- Ta3W (space group R-3m), neutral W-on-Ta antisite, 32-atom cell, W-rich: PBEsol ΔE_f -0.22 eV
- monoclinic Nb2W8Mo (space group C2/m, No. 12): MGGAC DOS within ~0.4 eV of E_F 0.386 states/eV per atom
- Mn8Co (space group I4/mmm): MACE-MPA-0 (machine-learned potential) (remark: not the ground state) E_f -0.02 eV atom⁻¹
- SnSi3Ge4 (space group Pm): r2SCAN unit cell dimension a 6.981 angstrom, b-axis lattice constant 4.019 angstrom, c 13.33 angstrom